{"compound": "zinc-blende BeSe", "space_group": "F-43m", "method": "r²SCANh", "theoretical band gap [eV]": 3.63, "observed": "band gap 4.3 eV (adamantine, 300 K)"}
{"compound": "PrH3O3", "space_group": "P63/m", "method": "HSEsol", "theoretical band gap [eV]": 4.27}
{"compound": "vanadium cobalt silicide (VCoSi)", "space_group": "F-43m", "system": "uniaxial strain ε = +2% along [001]", "method": "DFT (r2SCAN)", "theoretical band gap [eV]": 0.74}
{"compound": "wurtzite GaN", "method": "DFT-PBEsol", "theoretical band gap [eV]": 1.91, "observed": "band gap 3.4 eV (hexagonal)"}
{"compound": "Cu3 S1 Se3 Ta1", "space_group": "R3m", "method": "mBJ", "theoretical band gap [eV]": 1.83}
{"compound": "MgZrN2", "space_group": "R-3m", "method": "PBE0@PBE", "theoretical band gap [eV]": 2.82}
{"compound": "ordered Ge0.5Si0.5O2", "space_group": "P21", "method": "HSE06@PBE", "theoretical band gap [eV]": 5.91}
{"compound": "intermetallic La2Ni8InGa", "space_group": "P-6m2", "method": "DFT-PBE", "theoretical band gap [eV]": 0.00}
{"compound": "D022 TiAl3", "space_group": "I4/mmm", "method": "PBEsol+SOC", "theoretical band gap [eV]": 0.00, "observed": "TiAl3 (phase not stated): band gap 0 eV (metallic, no gap)"}
{"compound": "lithium bismuth tin oxide (LiBiSn2O6)", "space_group": "R3", "method": "DFT-PBEsol", "theoretical band gap [eV]": 1.98}
{"compound": "strontium nitride (Sr2N)", "space_group": "R-3m", "system": "uniaxially strained by +1% along [0001], zero transverse strain", "method": "DFT-PBEsol", "theoretical band gap [eV]": 0.00}
{"compound": "ordered In0.5Ga0.5S", "system": "nanosheet, in-plane strain: -1.5%, biaxial", "method": "PBEsol+SOC", "theoretical band gap [eV]": 2.24}
{"compound": "barium lead zirconium oxide (BaPbZr2O6)", "space_group": "Pmm2", "system": "uniaxial strain ε = +0.5% along [010]", "method": "HSE06@PBE", "theoretical band gap [eV]": 4.92}
{"compound": "iridium nickel silicide (IrNi3Si8)", "space_group": "P4/mmm", "method": "DFT (LDA)", "theoretical band gap [eV]": 0.00}
{"compound": "niobium antimonide (Nb3Sb)", "space_group": "Pm-3n", "system": "uniaxial strain ε = +2% along [110]", "method": "DFT-PBE", "theoretical band gap [eV]": 0.00, "observed": "unstrained Nb3Sb (A15, Pm-3n): band gap 0 eV (a metal, no gap)"}
{"compound": "intermetallic La2AuZn", "space_group": "P4/mmm", "system": "+2.4% (001) biaxial strain", "method": "DFT-PBEsol", "theoretical band gap [eV]": 0.00}